{"compound": "O vacancy in a-InGaZnO4 (quench rate 3 K/ps)", "system": "sample #8, 168 atoms", "method": "DD-PBE0 + transition-state theory with r²SCAN prefactors", "remark": "a learned potential made the glass; not checked against measurements; corrected for the glass's own relaxation", "common logarithm of the defect's diffusion coefficient in cm² s⁻¹, charge state +2, 100 °C": -23.5, "common logarithm of the defect's diffusion coefficient in cm² s⁻¹, charge state +2, 200 °C": -18.8, "common logarithm of the defect's diffusion coefficient in cm² s⁻¹, charge state +2, 300 °C": -15.8, "common logarithm of the defect's diffusion coefficient in cm² s⁻¹, charge state +2, 400 °C": -13.7}